Task: estimate the GGA-PBEsol result for ordered Si0.5Ge0.5 in Cm, no. 8.
Answer: a-axis length 13.00 angstrom, unit-cell edge length b 3.922 angstrom, c lattice constant 9.597 angstrom, crystal density 3.929 g cm⁻³, average nearest-neighbor distance ⟨d_NN⟩ 2.379 angstrom and angle β between the conventional lattice vectors a and c 119.5 deg

Q: What does GGA-PBEsol give for HfGeO4 in P-421m, no. 113 (-1.2% biaxial strain in the (001) plane)?
A: The a-axis length is 4.559 angstrom, the c lattice constant is 6.180 angstrom, the crystal density is 8.148 g cm⁻³, the average nearest-neighbor distance ⟨d_NN⟩ is 1.926 angstrom, the smallest first-neighbour distance of hafnium is 2.027 angstrom and the longest Hf–neighbour distance in the first coordination sphere is 2.086 angstrom.

Task: estimate the GGA-PBE result for PtPd2Ni3Si3 in Amm2, no. 38.
Answer: a-axis length 3.508 angstrom, unit-cell edge length b 10.63 angstrom, c lattice constant 6.188 angstrom, crystal density 9.616 g cm⁻³, average nearest-neighbor distance ⟨d_NN⟩ 2.374 angstrom and smallest first-neighbour distance of silicon 2.325 angstrom

Task: estimate the GGA-PBEsol result for a 2D form of TiBr3 (-1.5% uniaxial strain along a shortest lattice vector).
Answer: a-axis length 6.128 angstrom, unit-cell edge length b 10.96 angstrom, average nearest-neighbor distance ⟨d_NN⟩ 2.524 angstrom, separation of the outermost nuclei along the surface normal 3.106 angstrom, smallest first-neighbour distance of bromine 2.504 angstrom and longest Br–neighbour distance in the first coordination sphere 2.585 angstrom

Task: estimate the r²SCAN result for ordered In0.5Al0.5As0.5Sb0.5 in Pm, no. 6 (+0.75% uniaxial strain along [100]).
Answer: a-axis length 7.566 angstrom, unit-cell edge length b 4.318 angstrom, c lattice constant 7.524 angstrom, crystal density 4.862 g cm⁻³, average nearest-neighbor distance ⟨d_NN⟩ 2.583 angstrom and smallest first-neighbour distance of arsenic 2.477 angstrom

Task: estimate the GGA-PBE result for paramelaconite (Cu4O3) (-1.5% biaxial strain in the (001) plane).
Answer: a-axis length 5.853 angstrom, c lattice constant 10.01 angstrom, crystal density 5.855 g cm⁻³, average nearest-neighbor distance ⟨d_NN⟩ 1.882 angstrom, smallest first-neighbour distance of copper 1.849 angstrom and longest Cu–neighbour distance in the first coordination sphere 2.005 angstrom
Experiment gives unstrained Cu4O3 (paramelaconite, tetragonal, I41/amd) a = 5.84, c = 9.93 Å and a density of 6.04 g/cm³.

Q: What does GGA-PBEsol give for ordered In0.5Ga0.25Al0.25N in Cm, no. 8?
A: The a-axis length is 11.13 angstrom, the unit-cell edge length b is 3.323 angstrom, the c lattice constant is 5.754 angstrom, the crystal density is 6.057 g cm⁻³, the average nearest-neighbor distance ⟨d_NN⟩ is 1.963 angstrom and the angle β between the conventional lattice vectors a and c is 99.96 deg.

Q: What does GGA-PBEsol give for alpha-Si3N4 in P31c, no. 159 (+3% biaxial strain in the (0001) plane)?
A: The a-axis length is 8.023 angstrom, the c lattice constant is 5.561 angstrom, the crystal density is 3.006 g cm⁻³, the average nearest-neighbor distance ⟨d_NN⟩ is 1.757 angstrom, the smallest first-neighbour distance of silicon is 1.747 angstrom and the longest Si–neighbour distance in the first coordination sphere is 1.782 angstrom.
Measurements on unstrained Si3N4 (α hexagonal, P31c) find a density of 3.18 g/cm³ (theoretical density). Measurements on unstrained Si3N4 (α, P31c) find a = 7.759, c = 5.613 Å.